Simulation summary

Q: What does rev-vdW-DF2 give for the reaction MoCp2Cl2(g) + 5/7 (CH3)3CNH2(g) → Mo(s) + 16/7 CpH(g) + 5/7 CH3CN(g) + 2 HCl(g) (remark: this method missed its lab check, putting depositions too far uphill)?
A: The ΔEel for the reaction is 3.49 eV, the ΔG_rxn (200 °C, each gas at 1 bar) is 0.57 eV, the ΔG_rxn (300 °C, each gas at 1 bar) is 0.05 eV and the ΔG_rxn (400 °C, each gas at 1 bar) is -0.46 eV.

Task: estimate the LC-ωPBE-D3(BJ)/SMD//B3LYP-D4 result for the aqueous cleavage of the Si-N bond of SiF2-NH in the ring SiF2NH(SiH2NH) (a cluster model of silicon nitride) by H3PO4 (3 further explicit waters, etchant at 1 mol/L, associative path) (remark: this method missed its lab check; the change with temperature is unreliable; ωB97M-V's Si-N barriers are far below those from measured etch rates).
Answer: common logarithm of the transition-state theory (TST) rate per bond per second in 1 molar etchant at 80 °C 6.7 and common logarithm of the transition-state theory (TST) rate per bond per second in 1 molar etchant at 160 °C 6.2

Q: What does rev-vdW-DF2 give for the elementary step SiFI3* → SiFI2* + I* on the Si-terminated ZrSi2(021) surface, axes c < a < b (remark: this method missed its lab check; the saddle is mainly another motion than the bond's breaking)?
A: The forward activation barrier from the adsorbed reactant is 0.01 eV and the saddle-point energy with respect to the gaseous reactant is -0.81 eV.

Q: What does DFT-r2SCAN give for the recoil ejection of HF from the surface of rearranged amorphous SiO2 with free OH, then modified by adding 5.5 HF per nm² (outward-normal kick to the whole HF, not covalently bound, F 2.78 Å below the topmost atom, 1.45 nm² surface cell at 0 K) (remark: not checked against measurements; a learned potential made the glass)?
A: The frozen-geometry removal energy E_rem of neutral HF is 0.75 eV.